DFT results

compound & space group & method & mean distance from the Sr site to its 7 nearest neighbours [Å] \\
\hline
SrAl2O4 & P21/m & HSE06 hybrid DFT & 2.538 \\